DFT results

## LiHCO3 in C2, ion: Li, by: vacancy
the learned potential PET-MAD (on structures that it relaxed and DFT didn't) results
Li vacancy migration barrier from a machine-learned potential: 0.12 eV